| compound | space group | case | theory | remark | result |
|---|---|---|---|---|---|
| SiO2 on Si(001) (model 2) | - | O atom (bonded to 2 Si at 1.62 Å with an angle of 132°; 3.2 Å from the defect's centre; 4.8 Å into the amorphous SiO2 from the other interface) at interstitial H (charge -1; 3.8 Å into the amorphous SiO2 from the interface) in a stack | PBEsol ΔSCF on HSE06 geometries | atoms' shifts narrowly missed their lab check; one small model of the interface | XPS binding-energy shift of O 1s from the same atom's defect-free value -0.47 eV; ΔEB^initial(O 1s) vs. the same atom without the defect -0.47 eV; final-state component of the O 1s CLS vs. the same atom in the defect-free cell 0.00 eV |
| amorphous indium gallium oxide with an atomic In:Ga ratio of 1:2 | - | O atom (of a hydroxyl; neighbours Ga at 1.93 Å (which has 5 O), In at 2.41 Å (7 O); H at 0.971 Å; 0.97 Å from the defect) at interstitial H (charge +1; as a hydroxyl; nearest metals Ga at 2.3 Å, In at 2.7 Å, Ga at 3.1 Å, In at 3.3 Å and Ga at 3.3 Å) | r²SCAN ΔSCF | a learned potential made the glass; without the cell's charged background, about 0.2 eV higher per unit of positive charge | O 1s chemical shift in binding energy, referenced to the average of all O sites in the defect-free film 1.74 eV |
| amorphous oxide with a metal composition of In:Ga:Zn = 5:1:6 | - | O atom (of those within 4 Å) whose 1s level changes most at an O vacancy holding one H (charge -1; with two electrons trapped on metals) | HSE06 ΔSCF on r²SCAN geometries | not checked against measurements; a learned potential made the glass; without the cell's charged background, about 0.2 eV higher per unit of positive charge; most sites may ionize in a larger cell; some sites aren't minima in HSE06; some sites include a lasting rearrangement of the glass; most sites are probably less stable than at charge +1 | average O 1s binding energy shift of 28 sites with respect to the O average in the defect-free film -0.33 eV; Eb(O 1s, lowest of 28 sites) − Eb(O 1s, defect-free film mean) -1.51 eV; O 1s core-level binding energy shift relative to the O average in the defect-free film (maximum over 28 sites) 0.77 eV |
| monoclinic hafnia | - | La substituting for Hf complexed with W substituting for Hf, charge +1, atom: O with 1 W at 1.86 Å, 1 Hf at 2.23 Å and 1 La at 2.48 Å, 1.9 Å from the defect | r²SCAN ΔSCF | such values missed their lab check | O 1s XPS chemical shift vs. the equivalent site in the defect-free crystal 0.78 eV; O 1s core-level binding energy shift relative to the average over O sites in the perfect crystal 0.54 eV; initial-state component of the oxygen 1s XPS chemical shift, referenced to the same crystallographic site in the defect-free host 1.27 eV; ΔEB(O 1s) due to final-state effects (vs. the same site in the pristine host) -0.49 eV |
| OH-terminated amorphous InGaZnO4 (6.9 OH nm⁻²) | - | O atom (in ClHInO; bonded to H and In, and to Ga of the surface; donating an H bond to O) of the adsorbed product of the step O-InCl2* + H2O → O-InCl(OH)* + HCl (earlier: InCl3 monomer binds at O-H and loses Cl as HCl), coverage 0.86 per nm² | PBEsol ΔSCF on r²SCAN+rVV10 geometries | not checked against measurements; one small patch, and a learned potential made the glass; the surface is metastable, as it has a lower form; the product may have lower forms | O 1s XPS peak shift in binding energy, referenced to O with 2 bonded H neighbours in H2O vapour -4.08 eV |
| Si0.75Ge0.25(001)/SiO2 heterostructure with the Si0.75Ge0.25 epitaxially strained to Si | - | O atom (bonded to 2 Si at 1.61 to 1.68 Å with an angle of 134°; 3.3 Å from the defect's centre; 0.8 Å into the amorphous SiO2 from the interface) at a Si dangling bond (backed by three Si) (charge -1; 0.5 Å into the Si0.75Ge0.25 from the interface) in a stack | PBEsol ΔSCF on HSE06 geometries | atoms' shifts narrowly missed their lab check; one small model of the interface; the alloy is an ordered stand-in | XPS binding-energy shift of O 1s from the same atom's defect-free value -0.47 eV; ΔEB^initial(O 1s) vs. the same atom without the defect -0.47 eV; final-state component of the O 1s CLS vs. the same atom in the defect-free cell 0.00 eV |
| amorphous oxide with a metal composition of In:Ga:Zn = 2:1:3 | - | O atom (neighbours Ga at 1.84 Å (which has 4 O), Zn at 2.03 Å (4 O), In at 2.17 Å (6 O), In at 2.20 Å (6 O)), defect-free, quenched sample 3 | r²SCAN ΔSCF | not checked against measurements; a learned potential made the glass | O 1s chemical shift in binding energy, referenced to the average of all O sites in the defect-free film 0.08 eV |
| hexagonal lanthana | P-3m1 | Si substituting for La complexed with a vacancy on the O sublattice, charge +1, on the O site with 4 La at 2.37 to 2.45 Å, atom: O with 1 Si at 1.74 Å and 3 La at 2.39 to 2.41 Å, 1.7 Å from the defect | HSE06 ΔSCF on r²SCAN geometries | such values missed their lab check | O 1s XPS chemical shift vs. the equivalent site in the defect-free crystal 1.04 eV; O 1s core-level binding energy shift relative to the average over O sites in the perfect crystal 1.17 eV |
| amorphous HfO2 on monolayer WSe2 | - | O atom (bonded to 3 Hf at 2.03 to 2.24 Å; 2.1 Å from the defect's centre; 1.3 Å into the amorphous HfO2 from the interface) at an O vacancy (charge 0; 1.5 Å into the amorphous HfO2 from the interface) in a stack | r²SCAN ΔSCF on HSE06+D3(BJ) geometries | atoms' shifts narrowly missed their lab check; one small model of the interface | XPS binding-energy shift of O 1s from the same atom's defect-free value 0.53 eV |
| amorphous gallium zinc oxide with an atomic Ga:Zn ratio of 1:5 | - | O atom (of a hydroxyl; neighbours Zn at 2.02 Å (which has 4 O), Zn at 2.06 Å (4 O), Zn at 2.07 Å (2 O); H at 1.017 Å; 1.02 Å from the defect) at interstitial H (charge -1; as a hydroxyl; nearest metals Zn at 2.5 Å, Zn at 2.5 Å, Zn at 2.6 Å, Zn at 2.6 Å and Zn at 2.9 Å) | r²SCAN ΔSCF | a learned potential made the glass; it may ionize in a larger cell; metals trap two of the electrons, and in HSE06 such forms are almost never as stable as charge +1; includes a lasting rearrangement of the glass; without the cell's charged background, about 0.2 eV higher per unit of positive charge | O 1s chemical shift in binding energy, referenced to the average of all O sites in the defect-free film 0.69 eV |
| a-HfO2-coated a-SiO2 | - | O atom (bonded to 4 Hf at 2.06 to 2.44 Å; 4.1 Å from the defect's centre; 2.8 Å into the amorphous HfO2 from the interface) at interstitial O (charge -2; 0.3 Å into the amorphous SiO2 from the interface) in a stack | r²SCAN ΔSCF on HSE06 geometries | atoms' shifts narrowly missed their lab check; one small model of the interface; includes a wider rearrangement of the stack; atoms move off their sites | XPS binding-energy shift of O 1s from the same atom's defect-free value 0.06 eV |
| hydroxylated anatase TiO2(001), with 4.7 terminal OH per nm² | - | O atom (in C6H18N3O3Ti; bonded to O and C, and to Ti of the surface) of the adsorbed product of the step O-Ti(NMe2)3* + O3 → O-Ti(NMe2)2(NMeCH2-OOOH)* (earlier: Ti(NMe2)4 binds at O-H and loses NMe2 as HNMe2), coverage 0.78 per nm² | r²SCAN ΔSCF on r²SCAN+rVV10 geometries | not checked against measurements; the real surface's full reconstruction is left out; the product may have lower forms; less sure, as electrons probably drifted into a level that the hole pulls down | BE(O 1s) − BE(O 1s, O bonded to O in O3 gas) -3.11 eV; final-state contribution to the O 1s core-level shift relative to O bonded to O in gas-phase O3 -2.80 eV |
| monoclinic HfO2(001) film with TaN(001) top and bottom electrodes | - | O atom (bonded to 2 Hf at 1.90 to 1.95 Å with an angle of 140°; 2.5 Å from the defect's centre; 2.7 Å into the monoclinic HfO2(001) from the electrode's outer plane) at an O vacancy (1.9 Å into the monoclinic HfO2(001) from the electrode's outer plane) in a stack | r²SCAN ΔSCF | atoms' shifts narrowly missed their lab check; one small model of the interface; the stack has a lower, rebuilt form; atoms move off their sites | XPS binding-energy shift of O 1s from the same atom's defect-free value -0.36 eV |
| amorphous In-Zn oxide (In:Zn = 1:1) | - | hydroxyl's O at interstitial H (charge +1) | r²SCAN ΔSCF | a learned potential made the glass; without the cell's charged background, about 0.2 eV higher per unit of positive charge; some sites aren't minima in HSE06; some sites include a lasting rearrangement of the glass | avg. ΔBE(O 1s) (4 sites bonded to 3 Zn, vs. mean O BE of the defect-free film) 1.38 eV |
| amorphous In-Ga-Zn oxide (In:Ga:Zn = 3:1:1) | - | O atom (neighbours In at 2.09 Å (which has 6 O), In at 2.12 Å (5 O), In at 2.23 Å (5 O), In at 2.53 Å (5 O); 2.55 Å from the defect) at interstitial H (charge -1; as H on metal; nearest metals In at 1.8 Å, In at 2.0 Å, Ga at 3.2 Å, Zn at 3.3 Å and Ga at 3.5 Å) | HSE06 ΔSCF on r²SCAN geometries | not checked against measurements; a learned potential made the glass; usually not the lowest form at this charge; without the cell's charged background, about 0.2 eV higher per unit of positive charge | O 1s chemical shift in binding energy, referenced to the average of all O sites in the defect-free film -0.65 eV |
| amorphous indium gallium oxide with an atomic In:Ga ratio of 1:1 | - | O atom (neighbours Ga at 1.86 Å (which has 5 O), In at 2.07 Å (4 O), In at 2.16 Å (5 O); 2.78 Å from the defect) at an O vacancy (charge 0; the missing O was bonded to 3 In and 1 Ga; nearest metals Ga at 1.6 Å, In at 2.1 Å, In at 2.3 Å, In at 2.6 Å and In at 3.2 Å) | HSE06 ΔSCF on r²SCAN geometries | not checked against measurements; a learned potential made the glass | O 1s chemical shift in binding energy, referenced to the average of all O sites in the defect-free film -0.17 eV |
| α-cristobalite SiO2(101) surface with 4.9 single silanol groups per nm² | - | O atom (in C2H6GaO3; bonded to C and O) of the adsorbed product of the step O-GaMe2* + O3 → O-GaMe(OOOMe)* (earlier: GaMe3 binds at O-H and loses Me as CH4), coverage 0.61 per nm² | PBEsol ΔSCF on r²SCAN+rVV10 geometries | not checked against measurements; the product may have lower forms | BE(O 1s) − BE(O 1s, O bonded to O in O3 gas) -2.75 eV |
| amorphous oxide with a metal composition of In:Ga:Zn = 2:3:1 | - | O atom (of those within 4 Å) whose 1s level changes most at an O vacancy holding one H (charge -1; with two electrons trapped on metals) | r²SCAN ΔSCF | not checked against measurements; a learned potential made the glass; without the cell's charged background, about 0.2 eV higher per unit of positive charge; some sites may ionize in a larger cell; some sites aren't minima in HSE06; some sites include a lasting rearrangement of the glass; most sites are probably less stable than at charge +1 | mean O 1s binding-energy shift of the 3 sites coordinated by 1 In and 2 Ga, referenced to the mean for O in the defect-free film -0.38 eV; average O 1s chemical shift for oxygen bonded to 1 In, 1 Ga and 1 Zn (3 sites, relative to the mean oxygen binding energy in the defect-free film) -0.34 eV |
| amorphous HfO2 on amorphous InGaZn4O7 | - | O atom (bonded to 4 Hf at 2.01 to 2.80 Å; 2.6 Å into the amorphous HfO2 from the interface) in a stack | r²SCAN ΔSCF on HSE06 geometries | atoms' shifts narrowly missed their lab check; one small model of the interface | oxygen 1s binding energy minus its average over the interior of the amorphous HfO2 layer -0.28 eV |
| a-Al2O3-coated a-InGaZnO4 | - | O atom (bonded to 1 H at 1.00 Å and 3 Ga at 1.95 to 2.12 Å; bonded to the added H; 4.1 Å into the amorphous InGaZnO4 from the interface) at N on O's site with added H (charge +6; 3.7 Å into the amorphous InGaZnO4 from the interface) in a stack | PBEsol ΔSCF on HSE06 geometries | atoms' shifts narrowly missed their lab check; one small model of the interface; includes a wider rearrangement of the stack; an unsure alignment; atoms move off their sites | ΔEB(O 1s) referenced to the average line position inside the a-InGaZnO4 layer without the defect 3.17 eV; O 1s binding energy shift due to initial-state effects, relative to the line averaged over the interior of the amorphous InGaZnO4 before the defect is introduced 2.44 eV; O 1s final-state shift, referenced to the mean peak position in the interior of the pristine amorphous InGaZnO4 0.73 eV |
| amorphous oxide with a metal composition of In:Ga:Zn = 1:3:6 | - | O atom (neighbours Zn at 1.85 Å (which has 3 O), Ga at 1.96 Å (5 O), Zn at 1.98 Å (4 O), Zn at 2.10 Å (4 O); 3.27 Å from the defect) at an O vacancy (charge 0; the missing O was bonded to 4 Zn; nearest metals Zn at 1.6 Å, Zn at 1.8 Å, Zn at 1.9 Å, Zn at 2.6 Å and Ga at 3.5 Å) | r²SCAN ΔSCF | not checked against measurements; a learned potential made the glass | O 1s chemical shift in binding energy, referenced to the average of all O sites in the defect-free film -0.32 eV |
| Ti3AlC(001)/a-HfO2/Ti3AlC(001) MIM structure | - | O atom (bonded to 1 Ti at 2.04 Å, 2 Hf at 2.12 to 2.20 Å and 1 La at 2.51 Å; bonded to the added La; 2.1 Å into the amorphous HfO2 from the electrode's outer plane) at La on Hf's site (2.7 Å into the amorphous HfO2 from the electrode's outer plane) in a stack | LAK ΔSCF on r²SCAN geometries | atoms' shifts narrowly missed their lab check; one small model of the interface; the stack's own moments are left out; the shift's zero is unsure by a few tenths of an eV | ΔBE(O 1s) vs. the defect-free a-HfO2 average at 3–5.5 Å from the metal -0.16 eV |
| monoclinic gallium(III) oxide | - | Li substituting for Ga complexed with S substituting for O, charge +2, on the Ga site with 6 O at 1.94 to 2.07 Å and the O site with 4 Ga at 1.87 to 2.07 Å, atom: O with 1 S at 1.60 Å and 1 Ga at 1.92 Å, 1.6 Å from the defect | r²SCAN ΔSCF | such values missed their lab check | O 1s XPS chemical shift vs. the equivalent site in the defect-free crystal 2.57 eV; O 1s core-level binding energy shift relative to the average over O sites in the perfect crystal 2.34 eV; initial-state component of the oxygen 1s XPS chemical shift, referenced to the same crystallographic site in the defect-free host 2.55 eV; ΔEB(O 1s) due to final-state effects (vs. the same site in the pristine host) 0.02 eV |
| a-HfO2-coated a-InGaZnO4 | - | O atom (bonded to 1 H at 0.97 Å and 3 Hf at 2.21 to 2.41 Å; bonded to the added H; 2.9 Å into the amorphous HfO2 from the interface) at interstitial H (charge +1; 3.3 Å into the amorphous HfO2 from the interface) in a stack | HSE06 ΔSCF | atoms' shifts narrowly missed their lab check; one small model of the interface | XPS binding-energy shift of O 1s from the same atom's defect-free value 2.23 eV |